First-principles data

Formula; Case; Method; Remark; Free energy of the product complex with respect to the isolated reactants at 25 °C [kJ/mol]
aqueous cleavage of the Sn-O bond of Sn(OH)3-OZn(OH)(H2O)2 (a cluster model of an oxide of In, Ga, Zn or Sn, such as IGZO or ITO) by HF; with 3 extra explicit water molecules and 1 M etchant, route where the new group first attaches to the metal; PBE0-D3(BJ)/SMD//B3LYP-D4; "this method missed its lab check; includes the metal's uptake of water; the metal may hold too few waters; forms with a further bridge, which can be much lower, were left out"; -91.6
silicon nitride wet-etch step in which water, aided by NH3, cleaves the Si-N bond of the model cluster Si(OH)3-NHSiH3 in aqueous solution; 3 additional explicit H₂O, etchant at 1 mol L⁻¹, associative reaction path; PBE0-D3(BJ)/SMD//B3LYP-D4; this method missed its lab check; -20.8
reaction of the OH⁻ anion with SiH(SiH3)2–GeH3 (model compound for SiGe) that cleaves the Si–Ge linkage in water; 3 additional explicit H₂O, etchant at 1 mol L⁻¹, associative reaction path; ωB97M-V/SMD//B3LYP-D4; this method missed its lab check; -49.7
acid hydrolysis of the Si–N bond in the silicon nitride cluster model Si(NHSiH3)(NH2)2-NH2 by H3O⁺ in aqueous solution; 3 additional explicit H₂O, etchant at 1 mol L⁻¹, associative reaction path; LC-ωPBE-D3(BJ)/SMD//B3LYP-D4; this method missed its lab check; -119.0
cleavage of the Hf–O bond of the hafnium silicate cluster model HfF3-OSi(OH)3 by HF2⁻ in water; with 3 extra explicit water molecules and 1 M etchant, route where the new group first attaches to the metal; LC-ωPBE-D3(BJ)/SMD//B3LYP-D4; "this method missed its lab check; includes the metal's uptake of water; the metal may hold too few waters; forms with a further bridge, which can be much lower, were left out"; -133.6
scission of the Si–O bond in the borosilicate glass model cluster Si(OH)3-OB(OH)2 by aqueous HF2⁻; 3 additional explicit H₂O, etchant at 1 mol L⁻¹, associative reaction path; ωB97M-V/C-PCM//B3LYP-D4; this method missed its lab check; -8.9
aqueous cleavage of the Sn-O bond of Sn(OH)3-OIn(OH)2(H2O) (a cluster model of an oxide of In, Ga, Zn or Sn, such as IGZO or ITO) by H3PO4; with 3 extra explicit water molecules and 1 M etchant, route where the new group first attaches to the metal; LC-ωPBE-D3(BJ)/SMD//B3LYP-D4; "this method missed its lab check; includes the metal's uptake of water; the metal may hold too few waters; forms with a further bridge, which can be much lower, were left out"; -93.5
aqueous Si-O scission with the H3PO4/H3O⁺ pair as the etchant (Si(OH)3-OSiH3 cluster for SiO2); microsolvated by 3 additional H2O, c(preassociated etchant) = 1 mol/L, associative path; ωB97M-V/SMD//B3LYP-D4; this method missed its lab check; 30.8